compound & method & remark & result \\
\hline
Bi$_2$TeO$_6$(110) (Cmce)/BeO(10$\bar{1}$0) (P6$_3$mc) interface & r2SCAN+rVV10 with HSE06 band edges & - & VBO (Bi$_2$TeO$_6$ relative to BeO) 0.962 eV; CBO (Bi$_2$TeO$_6$ relative to BeO) -5.67 eV \\
Cmce KO(010) on P4mm BaTiO3(100) & r2SCAN+rVV10 with HSE06 band edges & - & VBO (KO relative to BaTiO$_3$) 0.646 eV; CBO (KO relative to BaTiO$_3$) 1.60 eV \\
Fm-3m BaSe(100) on R-3m RbLuO2(10-11) & r2SCAN+rVV10 with HSE06 band edges & - & VBO (BaSe relative to RbLuO$_2$) 1.39 eV; CBO (BaSe relative to RbLuO$_2$) -1.11 eV \\
Bi$_2$O$_2$S(011) (Pnnm)/BaTiO$_3$(100) (P4mm) interface & r2SCAN+rVV10 with HSE06 band edges & - & VBO (Bi$_2$O$_2$S relative to BaTiO$_3$) 1.05 eV; CBO (Bi$_2$O$_2$S relative to BaTiO$_3$) -0.896 eV \\
Nd$_2$O$_2$Se(0001) (P$\bar{3}$m1)/Li$_2$CN$_2$(101) (I4/mmm) interface & r2SCAN+rVV10 with HSE06 band edges & 4f levels left out & VBO (Nd$_2$O$_2$Se relative to Li$_2$CN$_2$) 0.824 eV; CBO (Nd$_2$O$_2$Se relative to Li$_2$CN$_2$) -1.11 eV \\
GaSb(110) (F$\bar{4}$3m)/SrTa$_2$O$_6$(001) (Pnma) interface & r2SCAN+rVV10 with HSE06 band edges & - & VBO (GaSb relative to SrTa$_2$O$_6$) 4.25 eV; CBO (GaSb relative to SrTa$_2$O$_6$) 0.0626 eV \\
I-4 ZnIn2Te4(100) on Pm-3m BaZrO3(100) & r2SCAN+rVV10 with HSE06 band edges & - & VBO (ZnIn$_2$Te$_4$ relative to BaZrO$_3$) 0.857 eV; CBO (ZnIn$_2$Te$_4$ relative to BaZrO$_3$) -2.38 eV \\
SnF$_4$(001) (I4/mmm)/PbZrO$_3$(001) (Pbam) interface & r2SCAN+rVV10 with HSE06 band edges & - & VBO (SnF$_4$ relative to PbZrO$_3$) -4.52 eV; CBO (SnF$_4$ relative to PbZrO$_3$) -2.51 eV \\
SrZnO$_2$(100) (Pnma)/Si(111) (Fd$\bar{3}$m) interface, fit 2 & r2SCAN+rVV10 with HSE06 band edges & - & VBO (SrZnO$_2$ relative to Si) -1.98 eV; CBO (SrZnO$_2$ relative to Si) 0.759 eV \\
GaSb(111)A (F$\bar{4}$3m)/Ge$_4$As$_2$Te$_7$(0001) (R$\bar{3}$m) interface & r2SCAN+rVV10 with HSE06 band edges & - & VBO (GaSb relative to Ge$_4$As$_2$Te$_7$) 0.0748 eV; CBO (GaSb relative to Ge$_4$As$_2$Te$_7$) 0.524 eV \\
Ar(100) (Fm$\bar{3}$m)/Ag$_2$ZnSnS$_4$(001) (I$\bar{4}$2m) interface & r2SCAN+rVV10 with HSE06 band edges & - & VBO (Ar relative to Ag$_2$ZnSnS$_4$) -5.53 eV; CBO (Ar relative to Ag$_2$ZnSnS$_4$) 3.56 eV \\
SrZrO$_3$(010) (Pnma)/Ge(110) (Fd$\bar{3}$m) interface, fit 4 & r2SCAN+rVV10 with HSE06 band edges & - & VBO (SrZrO$_3$ relative to Ge) -3.79 eV; CBO (SrZrO$_3$ relative to Ge) 0.845 eV \\